First-principles data

With r2SCAN+U+rVV10, we obtain for Rb$_3$W$_2$Cl$_9$ (#194) an electron density of states mass of 4.4 m_e, an effective density of conduction states at 300 K of 2.3e+20 per cm³, a distance to the next conduction band of its spin of 0.00 eV, a hole mass of 4.0 m_e, a hole density of states mass of 7.1 m_e and an effective density of valence states at 300 K of 4.8e+20 per cm³. With r2SCAN, we obtain for Sr$_2$Ni$_2$As$_2$N (#12) (remark: metallic, and in good metals electrons carry most of the heat) a bulk over shear modulus of 1.95, a longitudinal sound speed of 4.52 km/s, a transverse sound speed of 2.49 km/s, a mean sound speed of 2.78 km/s, a Debye temperature of 311 K and a minimum lattice thermal conductivity of 0.75 W/(m K). Calculations on AuInS2 (P21) with HSE06 yield a computed band gap of 1.61 eV. Calculations on Pd$_3$Au$_2$Al$_2$ (#12) with r2SCAN yield a states at the Fermi level of 0.30 per eV per atom. With r2SCAN, we obtain for MgCoIn$_2$ (#44) a nearest neighbours (Co–In) of 2.60 Å and a nearest neighbours (Mg–Co) of 2.77 Å. With r2SCAN, we obtain for Ru-99 Mossbauer data on Sr$_4$AlRuO$_8$ (#65) an isomer shift against Ru metal (Ru) of 0.05 mm/s, a quadrupole coupling (Ru) of 0.13 mm/s, a field gradient Vzz (Ru) of 1.73 ×10²¹ V/m² and a field gradient's asymmetry (Ru) of 0.04. Calculations on Mg14MnCrO16 (Pmmm) with r2SCAN+U yield a mean Bader charge (Mg) of 1.74 e, a mean Bader charge (Mn) of 1.46 e, a mean Bader charge (Cr) of 1.42 e and a mean Bader charge (O) of -1.71 e. With HSE06, we obtain for Ti5S8 (Pm) a sizes of the largest moments within atomic spheres (Ti) of 0.85 μB. Calculations on AuNdAs₂ (Pnma) with r2SCAN yield a mean Bader charge (Nd) of 1.65 e, a mean Bader charge (Au) of -0.30 e and a mean Bader charge (As) of -0.68 e. Calculations on V$_2$CrGa (#40) with HSE06 yield a computed band gap of 0.00 eV. With r2SCAN, we obtain for ScZrCo$_{10}$ (#47) a quadrupole coupling size (Zr) of 45.3 MHz and a highest NQR line (Zr) of 13.6 MHz. Calculations on Rb$_2$PdPt$_2$S$_4$ (#69) with r2SCAN+rVV10 yield a computed least direct gap with spin-orbit coupling of 0.95 eV. Calculations on La$_{15}$FeGe$_9$ (#186) with r2SCAN yield a field gradient Vzz (Fe) of -7.48 ×10²¹ V/m² and a field gradient's asymmetry (Fe) of 0.00. Calculations on Na$_3$TlNp$_2$Te$_6$ (#12) with HSE06 yield a computed band gap of 0.00 eV. With r2SCAN, we obtain for Ce(PO$_4$)Cl (#12) a formation energy of -2.85 eV per atom. Calculations on LaAcCrN4 (P21/m) with r2SCAN yield a computed band gap of 2.05 eV.